DFT results

| Crystal | Functional | Energy relative to the starting structure [eV] |
|---|---|---|
| Si: silicon with 2 P added and 3 Si removed, structure d431c9 | PBEsol | 0.67 |